First-principles data

Crystal & Case & Functional & Closest I···H contact, I of the molecule to H of an inhibitor [angstrom] & Height of the precursor Hf atom above the topmost heavy atom of the undisturbed layer [angstrom] & Q$_{Bader}$(adsorbate) [e] \\
\hline
bare Ru(0001) & HfI4 adsorbed on a full inhibitor layer of pyridine (bound by pyridine → pyridine*; 2.5 per nm²), 1.57 nm² cell & r2SCAN+rVV10 & 3.07 & 3.7 & 0.02 \\